DFT results

When the (111) surface of W in Pm-3n (6.9 Å film) is calculated with PBE, the work function is 4.40 eV. Experiment gives W (Im-3m) a work function of 4.38 eV (single crystal, (111) face, from Richardson plot, thermionic emission).